Calculated properties

Within DFT (r2SCAN), a single H atom inserted into amorphous TaN (zero-point energy omitted, average of the model structures) (remark: not checked against measurements; a learned potential made the glass) is found to have a dissolution energy per atom from gaseous H2 at the most stable site of -0.37 eV.

The etch reaction ZnF2(s) + C2H6(g) → ZnF(C2H5)(g) + HF(g) of ZnF2 bulk phase in P42/mnm was studied in r2SCAN+rVV10, where its ΔE_rxn per atom removed (overall reaction) equals 3.57 eV.

The reaction N-H* + RuO4 → N-RuO3(OH)* on AlN(0001) with three NH2 and one NH3 per four surface Al atoms (cell footprint 1.00 nm²) was studied in optB88-vdW//r2SCAN+rVV10 (remark: r2SCAN+rVV10 missed its lab check on barriers; the polar slab has an unscreened field), where its reaction barrier from the adsorbed state equals 2.15 eV and its transition-state energy referenced to the reactants at infinite separation equals 1.61 eV.

An inhibitor layer of aniline (bound by aniline + Cl* → C6H6N* + HCl) on Cl-covered α-cristobalite SiO2(101) (Cl coverage 4.9 nm⁻²) (cell footprint 1.63 nm²) was studied in ωB97M-V//r2SCAN+rVV10 (remark: r2SCAN+rVV10 missed its lab check on layers' densities and losses; this layer may not form), where its stepwise reaction energy per added molecule for a coverage increase from 3.7 to 4.3 molecules/nm² equals -0.21 eV and its stepwise reaction energy per added molecule for a coverage increase from 4.3 to 4.9 molecules/nm² equals -0.31 eV.

Within r2SCAN on HSE06 geometries, a Fe-on-Si substitution in 4H-silicon carbide in No. 186 (4H polytype, charge -2, spin 2, on the hexagonal site of Si, about Cs symmetry, nucleus: Fe with 4 C at 2.04 to 2.05 Å, part of the defect and with the most spin) (remark: sensitive to the k-mesh) is found to have a Voronoi atomic spin population ρ of 3.325 electrons.

The reaction C2H5* → H* + C2H4(g) (β-hydride elimination; the group's β H atom goes to a surface P atom that is bonded to its site) at the two atoms of one dimer (In-C2H5 and bare P) on otherwise bare InP(001)-(2×4) with surface heterodimers (cell cross-section 2.77 nm² parallel to the surface) was studied in HSE06-D3(BJ)//r2SCAN+rVV10 (remark: not checked against measurements), where its net reaction energy to the desorbed, separated products equals 0.69 eV, its reaction energy to the adsorbed products, before desorption equals 0.63 eV and its desorption energy E_des (gaseous product) equals 0.06 eV.

Within r2SCAN+rVV10, an m-Hf0.5Zr0.5O2 (010) slab in vacuum (P21/c, 2 cation layers) (Hf and Zr ordered on alternating planes, unpassivated) (remark: not checked against measurements; it may have no barrier to the lower form; only metastable) is found to have an effective coordination number CN_eff for cation plane 1, starting from the termination with the higher vacuum level of 5.0 and an effective coordination number CN_eff for cation plane 2, starting from the termination with the higher vacuum level of 4.8.

gaseous HNsBu2 (name: di-sec-butylamine) was studied in binary-encounter-Bethe (BEB) theory on Hartree-Fock orbitals with an ωB97M-V threshold (remark: not checked against measurements), where its total cross section for ionization by electron impact at 70 eV equals 23.5 Å², its total cross section for ionization by electron impact at 100 eV equals 23.0 Å², its total cross section for ionization by electron impact at 200 eV equals 18.3 Å², its total cross section for ionization by electron impact at 500 eV equals 10.7 Å² and its total cross section for ionization by electron impact at 1000 eV equals 6.49 Å².

aqueous-phase Si–H scission by OH⁻ in the SiH(SiH3)2-H cluster model of Si (3 additional explicit H₂O, etchant at 1 mol L⁻¹, associative reaction path) was studied in PBE0-D3(BJ)/SMD//B3LYP-D4 (remark: this method missed its lab check), where its effective activation Gibbs energy at 25 °C (maximum rise above the lowest preceding minimum, reactants included) equals 66.0 kJ mol⁻¹ and its per-bond log10 TST rate (rate in s⁻¹) for 1 M etchant at T = 25 °C equals 1.2.

Within r2SCAN molecular dynamics, one impact of a neutral 15 eV Ar atom on m-HfO2(-111) fluorinated to 18.3 F atoms/nm² (incident along the normal, aimed at a point 0.1 Å from the highest Hf atom, on a line that passes 0.54 Å from F 1.8 Å above the top and 0.10 Å from Hf at the top, slab at 0 K, depths below the host's highest atom, negative above it) (remark: one trajectory, not a mean) is found to have a distance from the projectile to the nearest atom at 64.2 fs of 2.39 angstrom, a distance from the projectile to the nearest atom at 92.9 fs of 2.69 angstrom, a distance from the projectile to the nearest atom at 119.9 fs of 2.23 angstrom, a distance from the projectile to the nearest atom at 140.9 fs of 2.71 angstrom, a distance from the projectile to the nearest atom at 182.9 fs of 3.10 angstrom and a distance from the projectile to the nearest atom at 203.9 fs of 3.48 angstrom.

Within r2SCAN-D4/SMD//B3LYP-D4, the aqueous oxidation of the Ge-Ge bond of GeH2(GeH3)-GeH3 (a cluster model of germanium) by H2O2 with F⁻ (3 additional explicit water molecules, 1 M preassociated etchant, single-step oxidation) (remark: this method missed its lab check; ωB97M-V's barriers for Ge and SiGe are far above those from measured etch rates) is found to have an effective activation Gibbs energy at 25 °C (maximum rise above the lowest preceding minimum, reactants included) of 108.3 kJ mol⁻¹ and a log10 of the per-bond transition state theory rate in s⁻¹ at 25 °C with 1 M preformed etchant complex of -6.2.

Within scalar-relativistic r2SCAN, an isolated pair of neutral Zn and Zr atoms (lowest electronic state found, positive if the Zr end is positive) is found to have a μ at 0.7 Å separation of 4.20 D, a μ at 0.8 Å separation of 4.65 D, a μ at 0.9 Å separation of 5.05 D, a μ at 1 Å separation of 5.30 D, a μ at 1.1 Å separation of 5.37 D and a μ at 1.2 Å separation of 5.29 D.

Within r2SCAN+rVV10, polar orthorhombic (Pca21) HfO2 with Ti on 6.25% of the cation sites ((001) film at +1% biaxial strain, one quasi-random Hf30Ti2O64 cell) is found to have a mean Bader net atomic charge on titanium of 2.36 e, a mean Bader net atomic charge on hafnium of 2.73 e and a mean Bader net atomic charge on oxygen of -1.36 e.

Within transition-state theory on CCSD(T)//PBE0-D3(BJ), the gas-phase reaction In(OtBu)3 → In(OH)(OtBu)2 + Me2C=CH2 (remark: not checked against measurements) is found to have a decadic logarithm of k∞ in s⁻¹ at a temperature of 200 °C of -13.2, a decadic logarithm of k∞ in s⁻¹ at a temperature of 300 °C of -8.3 and a decadic logarithm of k∞ in s⁻¹ at a temperature of 400 °C of -4.8.

Within rev-vdW-DF2, the dissociation of adsorbed Al(C2H5)3Br into adsorbed Al(C2H5)3 and Br on the Al/Sc-terminated Al3Sc(111) surface (remark: this method puts whole depositions too far uphill) is found to have a ΔE of reaction with adsorbates at infinite separation of -0.46 eV.

Within ωB97X-D3(BJ), the homogeneous gas reaction in which YCl3 and Si2H6 swap ligands to yield YHCl2 and SiH3SiH2Cl is found to have a length of the first reactant's yttrium–chlorine bond undergoing reaction of 2.43 angstrom, a MBO(Y–Cl) for the reacting bond in the first reactant of 1.02, an Y Hirshfeld charge (first reactant) of 0.87 e, a Si–H interatomic distance for the bond undergoing reaction in the second reactant of 1.49 angstrom, a MBO(Si–H) for the reacting bond in the second reactant of 0.95 and a partial atomic charge (Hirshfeld) on the reacting silicon of the second reactant of 0.2 e.

the aqueous cleavage of the Si-Si bond of Si(OSiH3)(SiH3)2-SiH3 (a cluster model of silicon under its native oxide) by water (3 further explicit waters, in pure water, associative path) was studied in ωB97M-V/SMD//B3LYP-D4 (remark: this method missed its lab check), where its electronic energy of the pre-reaction complex with respect to the separated reactants equals -24.2 kJ mol⁻¹, its relative electronic energy of TS1 (Si–O formation and 2 H transfers, separated reactants taken as zero) equals 45.0 kJ mol⁻¹, its electronic energy of intermediate 1 (adduct) referenced to the infinitely separated reactants equals 45.4 kJ mol⁻¹, its relative electronic energy of TS2 (Si–Si scission, separated reactants = 0) equals 57.8 kJ mol⁻¹, its relative electronic energy of the second intermediate (bond cleaved, new group at the center, separated reactants set to zero) equals 54.5 kJ mol⁻¹ and its electronic energy of the third transition state (3 hydrogen transfers) with respect to the isolated reactants equals 62.8 kJ mol⁻¹.

A Zn atom (neighbours O at 1.89, 1.96 and 2.11 Å; H at 1.59 Å; nearest metal Ga at 2.92 Å; 1.59 Å from the defect) at interstitial H (charge -1; as H on metal; nearest metals Zn at 1.6 Å, In at 1.9 Å, Zn at 2.6 Å, Ga at 3.0 Å and In at 3.3 Å) in InGaZnO4 in the amorphous phase was studied in r2SCAN ΔSCF (remark: not checked against measurements; a learned potential made the glass; usually not the lowest form at this charge; without the cell's charged background, about 0.2 eV higher per unit of positive charge), where its zinc 2p core-level binding energy minus its mean value in the film without defects equals -0.01 eV.

Within rev-vdW-DF2, the reaction Ti(NH3)I4* → TiI4* + NH3* on N/Ti-terminated TiN(100) (remark: this method puts whole depositions too far uphill; an adsorbed state has a lower form, perhaps behind a barrier) is found to have a ΔE of reaction with adsorbates at infinite separation of 1.85 eV.

an unsupported (010) nanosheet comprising 6 cationic layers of orthorhombic Pca21-ZrO2 (polar axis along c, each face with 1 × (2 N substituted for 3 O) per 27 Å² surface cell) was studied in r2SCAN+rVV10 (remark: not checked against measurements), where its in-plane surface stress τ in the direction of the 5.08 Å cell vector (positive in tension) equals -5.32 N/m, its surface stress ⊥ 5.08 Å cell edge (+ tensile, − compressive) equals -3.76 N/m and its shear surface stress along the 5.08 Å cell edge (absolute value) equals 2.99 N/m.

the fluorinated (111) face of MgO with 13.1 bridging fluorine atoms per square nanometer, after exchange of 2.2 oxygen atoms per square nanometer for 2 F each (simulation cell with a 0.92 nm² cross-section parallel to the surface) was studied in r2SCAN+rVV10 (remark: a rebuilt layer, which a real surface needn't reach; from a provisional projection), where its average ICOHP of intact back bonds to F and O before modification, for surface Mg that bonds to 1 added F equals -1.36 eV and its mean ICOHP of the unbroken Mg–F and Mg–O backbonds after surface modification (surface Mg bound to 1 of the added F atoms) equals -1.39 eV.

A Cl atom (in AlCl2; bonded to Al, and to Rh of the surface) of the adsorbed product of the step AlCl3 → AlCl2* + Cl* on bare Rh(111) surface (adsorption density 1.01 nm⁻²) was studied in PBEsol ΔSCF on r2SCAN+rVV10 geometries (remark: its lab check passed, but had no case like this; the product may have lower forms), where its binding energy of the Cl 2p3/2 photoemission line (zero at the Fermi level, calibrated using one measured line) equals 198.46 eV.

Within scalar-relativistic r2SCAN, a free pair of neutral nickel and zirconium atoms (lowest-energy state found, separate α and β spatial orbitals) is found to have a ⟨S²⟩(R = 0.6 Å) of 6.01, a ⟨S²⟩(R = 0.7 Å) of 2.05, a ⟨S²⟩(R = 0.8 Å) of 2.06, a ⟨S²⟩(R = 0.9 Å) of 2.11, a ⟨S²⟩(R = 1 Å) of 2.20 and a ⟨S²⟩(R = 1.1 Å) of 2.29.

Within r2SCAN+rVV10, an N atom (bonded to N) of intact adsorbed N2 on clean α-Al2O3(0001) surface (adsorption density 0.73 nm⁻²) is found to have a N–N bond length of 1.09 angstrom and a vertical offset Δz from the highest non-H atom of the pre-adsorption surface of 3.4 angstrom.

the aqueous conversion of [Ti(NH3)(OH)4] (trigonal bipyramidal, singlet) to [Ti(NH3)(OH)4(H2O)] (octahedral, singlet) (stoichiometry completed with H₂O(l)) was studied in r2SCAN-D4/SMD//B3LYP-D4 with no outer waters (remark: not checked against measurements), where its standard Gibbs energy change (ΔG°, 25 °C) equals 8.1 kJ mol⁻¹.

Within DFT (PBEsol), wurtzite-structure AlN containing 16.7 at.% calcium and 16.7 at.% silicon relative to total cations (film orientation (0001), -3% biaxial strain, Al32Ca8Si8N48 simulation cell, one quasi-random structure) (remark: the same calculation in r2SCAN+rVV10 missed its lab check) is found to have an optical dielectric constant normal to the c-axis of 4.86 and a high-frequency dielectric constant parallel to the c axis of 5.09.

Within RPBE//rev-vdW-DF2, the CH3O-covered Si-terminated HfSi(210) surface (cell axes b < c < a) (1.07 nm² of surface per periodic cell) (remark: not checked against measurements; the surface itself rearranges; at best metastable in rev-vdW-DF2) is found to have an adlayer formation energy per adsorbate at 10.3 nm⁻², from CH4(g), H2O(g) and H2(g) of 1.15 eV.

Within transition-state theory on r2SCAN+rVV10 (no better than guessing on published processes), the initial uptake of tricarbonyl(trimethylenemethane)ruthenium after the inhibitor acetylacetone (enol) (100 Pa; a layer with a one-molecule gap in each cell wherever it stays) on clean Ru(0001) vs. amorphous HfO2 with 6.7 OH/nm² (p_precursor = 10 Pa) (remark: this method missed its lab check on sticking probabilities; first steps on ideal surfaces, not a film's selectivity; one patch of a glass that a learned potential made; the limits are for a further step that takes 1 s or no time; this approach missed its lab check on selectivity; uptake on HfO2 may be too high; uptake on Ru(0001) is rough) is found to have a lower limit of log_10[R_uptake(Ru(0001))/R_uptake(HfO2)] at 150 °C of 21.5, a lower limit of log_10[R_uptake(Ru(0001))/R_uptake(HfO2)] at 250 °C of 18.5, a lower limit of log_10[R_uptake(Ru(0001))/R_uptake(HfO2)] at 350 °C of 16.3, an upper limit of log10 of the uptake rate on Ru(0001) over that on HfO2 at 150 °C of 25.0, an upper limit of log10 of the uptake rate on Ru(0001) over that on HfO2 at 250 °C of 21.0 and an upper limit of log10 of the uptake rate on Ru(0001) over that on HfO2 at 350 °C of 18.3.

Within ωB97X-D3(BJ), gaseous GaBr3(CO) (name: tribromo(carbonyl)gallium) is found to have a center-to-ligand Ga-Br separation of 2.272 angstrom, an internuclear separation R(Ga–C) of 2.342 angstrom, a θ_Br-Ga-Br of 119 °, a smallest ∠(Br–Ga–C) of 96 ° and a largest Br–Ga–C bond angle of 97 °.

one He atom on free-standing monolayer 1H-MoS2 with two neighbouring S vacancies in the upper face was studied in transition-state theory on HSE06-D3(BJ) on r2SCAN+rVV10 geometries (remark: not checked against measurements; rough, by a factor of ten or more; no tunnelling), where its base-10 logarithm of the membrane-crossing rate per opening in s⁻¹ from the gas phase at 1 bar and 25 °C equals -77.3 and its base-10 logarithm of the membrane-crossing rate per opening in s⁻¹ from the gas phase at 1 bar and 400 °C equals -30.6.

the gas-phase dissociative electron attachment e⁻ + CHF2CHF → CHF=CHF + F⁻ (parent molecule: 1,2,2-trifluoroethyl radical) was studied in ωB97M-V//ωB97X-D3(BJ) (remark: not checked against measurements), where its Eth (thermochemical, 0 K) equals -0.92 eV.

Within r2SCAN+rVV10, the reaction Si-O + HBr → Si-Br + H-O of one molecule with one Si-O bond in low-k organosilicate glass (SiCOH) with a 1:1 CH3:Si ratio (Si22C22O33H66 supercell) (one bond chosen as representative, 1.63 Å long, coordination 3 O + 1 C at the attacked Si and 2 Si at the leaving O, angle at that O 148°) (remark: the glass is a bond-switching model; rough, as the saddle's unstable mode wasn't resolved) is found to have a zero-point vibrational energy (ZPVE) correction to the saddle-point energy relative to the free molecule and the gas-free glass of 0.12 eV.